DFT results

We ran PBE+D3(BJ) on tungsten rhenium selenide (WReSe4) in No. 187 and found that its density is 9.659 g/cm³, its mean distance to the nearest neighbour is 2.530 Å, its lattice constant a is 3.279 Å and its mean distance from the W site to its 6 nearest neighbours is 2.538 Å.

We ran PBEsol on ordered AlP0.6As0.4 in No. 44 and found that its density is 2.934 g/cm³, its mean distance to the nearest neighbour is 2.384 Å, its lattice constant a is 3.927 Å, its lattice constant b is 19.63 Å, its lattice constant c is 5.544 Å and its mean distance from the Al site to its 4 nearest neighbours is 2.404 Å.

We ran PBEsol on scandium aluminum nitride (Sc5AlN6) in No. 187 and found that its density is 3.661 g/cm³, its mean distance to the nearest neighbour is 2.099 Å, its lattice constant a is 3.653 Å, its lattice constant c is 13.18 Å and its mean distance from the Sc site to its 4 nearest neighbours is 2.129 Å.

Experiment gives unstrained YH3 (hexagonal close-packed) a density of 3.946 g/cm³ (X-ray density). When fcc yttrium trihydride ((001) plane strained biaxially by -2.4%) is calculated with PBEsol, the density is 4.625 g/cm³, the mean distance to the nearest neighbour is 2.207 Å, the shortest distance from H to its first shell of neighbours is 2.207 Å, the longest distance from H to its first shell of neighbours is 2.207 Å and the strain normal to the (001) plane is 4.425 %.

We ran r2SCAN on cobalt platinum nickel silicide (CoPt2NiSi4) in No. 6 and found that its density is 9.626 g/cm³, its mean distance to the nearest neighbour is 2.319 Å, its lattice constant a is 5.275 Å, its lattice constant b is 3.459 Å, its lattice constant c is 5.864 Å and its β of the conventional cell is 90.52 °.

Measurements on Cu (Fm-3m) find a density of 8960 kg/m³ (at STP). When Cu in Fm-3m is calculated with PBEsol (remark: doubtful), the density is 9.367 g/cm³.

We ran PBEsol on Pb3SnTi2O9 in Pm and found that its density is 8.419 g/cm³, its mean distance to the nearest neighbour is 2.029 Å, its lattice constant a is 5.712 Å, its lattice constant b is 3.957 Å, its lattice constant c is 8.903 Å and its β of the conventional cell is 106.1 °.

When MnFe4 in I4/mmm is calculated with PBE (remark: doubtful), the density is 8.162 g/cm³, the mean distance to the nearest neighbour is 2.446 Å, the lattice constant a is 2.446 Å, the lattice constant c is 18.93 Å and the mean distance from the Fe site to its 12 nearest neighbours is 2.538 Å.